DFT results

clean m-ZrO₂(-111), surface O atom (bonded to 2 Zr, and to Si of the adsorbate; level with the adsorbate-free surface's top heavy atom) beside intact adsorbed trisilylamine, coverage 0.75 per nm² by r2SCAN+rVV10 (remark: at best metastable, as a reacted form is lower) → shortest O–Zr bond length 2.09 Å, distance from O to its farthest bonded Zr neighbor 2.20 Å, O(surface)-Si(adsorbate) bond distance 1.72 Å